{"formula": "surface step Cu(dmap)2* → Cu(CH3N(CH3)CH2C(CH3)O)(dmap)* + H* on the Al-terminated θ-CuAl2(001) surface with a precoverage of 2.7 CH3CH(CH2)CH3 per nm²", "case": "1.83 nm² cell, dmap: 1-dimethylamino-2-propoxide", "xc": "optB88-vdW//rev-vdW-DF2", "remark": "the same calculation in rev-vdW-DF2 missed its lab check on clean surfaces' barriers; the surface itself rearranges; the layer rearranges into a higher form than its reference, and a lower one may exist; the search may have missed a lower arrangement of the layer", "energy barrier for the surface reaction from the adsorbed initial state [eV]": 1.32}